At the r²SCAN+rVV10 level, the band of the wag of NH2 bonded to Hf (mixed with the bend of NH bonded to Hf and Si; one mode per cell) at the reacting site after the step N-H* + N-Hf(NH2)3* → (N)2Hf(NH2)2* + NH3 (earlier: HfCl4 binds at N-H and loses Cl as HCl, then NH3 replaces the grafted group's Cl with NH2, releasing HCl (three times)) on β-Si3N4(0001) with surface densities of 6.0 nm⁻² for NH2 and 6.0 nm⁻² for NH (cell area 1.5 nm²) (remark: such values missed their lab check in r2SCAN+rVV10; the product may have lower forms; less sure, as it couples to atoms that were held) shows a vibrational frequency in the harmonic approximation of 431 cm^-1 and a harmonic wavenumber ν̃ of the deuterated analogue (D instead of H) of 337 cm^-1.

At the DD-PBE0 on HSE06 geometries level, Li on Ga's site next to interstitial H in wurtzite GaN in P63mc (charge +1, spin 1, about Cs symmetry, nucleus: Ga with 4 N at 1.91 to 1.96 Å, 3.84 Å from the atom with the most spin, mean of 2 alike) (remark: the isotropic part lacks core polarization) shows an A_iso(⁶⁹Ga) of -9.90 MHz and a ⁶⁹Ga anisotropic hyperfine parameter b (A∥ = a + 2b) of 0.74 MHz.

At the PBEsol on HSE06 geometries level, the Al(Si)-H(i) associate in HfSiO4 in I41/amd (charge +1, spin 1/2, about C1 symmetry, nucleus: Si with 4 O at 1.62 to 1.63 Å, 3.43 Å from the atom with the most spin) shows a net spin within the atom's Voronoi cell of -0.001 electrons.

At the harmonic transition-state theory on optB88-vdW//rev-vdW-DF2 level, the decomposition of surface-bound RhH(CO)4 to surface-bound Rh(CO)4 and hydrogen adatom on Rh(111) (remark: the same calculation in rev-vdW-DF2 missed its lab check on barriers; it probably has a faster way to split) shows a common logarithm of the reaction probability per molecule striking the surface from the gas at 300 °C of 0.0.